Simulation summary

| Compound | Space group | Method | Remark | Highest zone-center phonon [cm⁻¹] |
|---|---|---|---|---|
| IrCo₄ | I4/m, No. 87 | GGA-PBEsol | without LO-TO splitting | 252 |